Calculated properties

We ran binary-encounter-Bethe (BEB) theory on G0W0 levels//ωB97X-D3(BJ) on gaseous VI3 (name: vanadium triiodide) (remark: not checked against measurements) and found that its electron-impact ionization rate coefficient (Maxwellian electrons, kT = 2 eV) is 1e-15 m³/s, its electron-impact ionization rate coefficient (Maxwellian electrons, kT = 3 eV) is 7.4e-15 m³/s, its electron-impact ionization rate coefficient (Maxwellian electrons, kT = 5 eV) is 4.1e-14 m³/s and its electron-impact ionization rate coefficient (Maxwellian electrons, kT = 10 eV) is 1.8e-13 m³/s.